DFT results

amorphous SiO2 with 4.1 OH per nm², reaction O-H* + Ru(acac)2(CO)2 → O-Ru(acac)(CO)2* + Hacac (Ru(acac)2(CO)2 = bis(acetylacetonato)dicarbonylruthenium) at a full inhibitor layer of bis(dimethylamino)dimethylsilane (bound by SiMe2(NMe2)2 + H* → SiC4H12N* + C2H7N; 2.1 per nm²), less one molecule per cell,, 1.45 nm² cell by ωB97M-V//r2SCAN+rVV10 (remark: not checked against measurements; one patch of a glass that a learned potential made; the reference layer relaxed to a lower form; the slab has a lower form) → transition-state level, with the zero of energy at the separated reactants 0.51 eV, activation energy from the adsorbed state 1.83 eV, ΔETS = ETS(with inhibitor) − ETS(without inhibitor), best site on each surface 0.74 eV, energy change of reaction from isolated reactants to adsorbed products -0.23 eV, reaction energy from the separated reactants to the separated products 0.73 eV